{"formula": "zinc blende gallium arsenide", "sg": "F-43m, No. 216", "case": "boron–vacancy defect pair (B(Ga)–V(As)), charge 0, spin 1/2, about Cs symmetry, nucleus: As with 4 Ga at 2.45 to 2.46 Å, 5.87 Å from the atom with the most spin, mean of 2 alike", "xc": "PBEsol on HSE06 geometries", "remark": "this charge is never the stable one; the isotropic part lacks core polarization; in a test radical the isotropic part was over 25% off the all-electron value", "isotropic ⁷⁵As hyperfine coupling a [MHz]": 98.9, "axial ⁷⁵As hyperfine coupling b (A∥ = a + 2b) [MHz]": 5.57}